First-principles data

Within scalar-relativistic ωB97M-V, the Ca + La system (two neutral atoms in free space) (most stable electronic state found, E = 0 for the dissociated atoms) (remark: not checked against measurements) is found to have an E_int at R = 2 Å of 4.813 eV, an E_int at R = 2.2 Å of 2.248 eV, an E_int at R = 2.4 Å of 1.145 eV, an E_int at R = 2.6 Å of 0.537 eV and an E_int at R = 2.8 Å of 0.158 eV.